{"compound": "YSc6Se7S", "space_group": "Pmm2", "system": "far pair", "method": "AM05", "remark": "doubtful: it includes the strain energy of another functional's geometry", "energy of the pair relative to the two isolated defects [eV]": 0.242}
{"compound": "monoclinic Ga2Pd6Sc", "space_group": "C2/m", "system": "(110) surface, slab thickness = 7.7 Å", "method": "HISS", "work function Φ [eV]": 4.52}
{"compound": "trigonal CMo2", "space_group": "P-31m", "system": "(10-10) surface, slab thickness = 18.0 Å", "method": "DFT (PBEsol)", "work function Φ [eV]": 4.44, "measured": "CMo2 (phase not stated): work function = 4.74 eV"}
{"compound": "SiSn", "space_group": "Fmmm", "system": "(001) surface, 21.9 Å film, hydrogen-capped", "method": "hybrid DFT (HSE06)", "remark": "doubtful", "E_vac − E_CBM [eV]": 3.96}
{"compound": "monoclinic Co2Pt2Rh3", "space_group": "Cm", "method": "PBEsol+DMFT", "max. long-lived d moment (PM state) [Bohr magnetons]": 1.016, "largest unscreened (instantaneous) d-shell local moment [Bohr magnetons]": 1.724, "quasiparticle mass enhancement": 1.876}
{"compound": "rhombohedral AlInO3", "space_group": "R3", "system": "zinc incorporated on the aluminum sublattice (Zn_Al) (site 2 of 2), substitution level 1/8", "method": "DFT (PBEsol)", "energy of substitution [eV]": 5.73}
{"compound": "tetragonal Cl4Cs2O2Os", "space_group": "I4/mmm", "system": "(100) surface, slab thickness = 10.8 Å", "method": "HISS", "calculated electronic band gap [eV]": 3.86}
{"compound": "monoclinic BaO8P2Th", "space_group": "C2/c", "method": "DFT (r2SCAN)", "calculated max. energy gap near EF [eV]": 5.823, "calculated E_LUMO − E_HOMO [eV]": 5.823}
{"compound": "monoclinic Mo4Ta2TiW2", "space_group": "C2/m", "system": "(100) surface, slab thickness = 12.8 Å", "method": "DFT (r2SCAN)", "⟨dNN⟩ [angstrom]": 2.662, "slab thickness d between the centres of the outermost atoms [angstrom]": 11.72, "shortest interatomic contact [angstrom]": 2.508}
{"compound": "hexagonal GaHfPt", "space_group": "P-62c", "system": "tin incorporated on the gallium sublattice (Sn_Ga), substitution level 1/12", "method": "r2SCAN+SOC", "DOS near EF (about ±0.4 eV) [states/eV per atom]": 0.261}
{"compound": "monoclinic Mg4O16TeW3", "space_group": "C2", "method": "DFT (PBEsol)", "energy relative to the composition-weighted average of MgWO4 and MgTeO4 in their P2/c forms [meV per atom]": -5.549}
{"compound": "Pt3Sn4", "space_group": "C2/m", "system": "(110) surface, 8.0 Å film", "method": "HISS", "calculated electronic band gap [eV]": 0.00}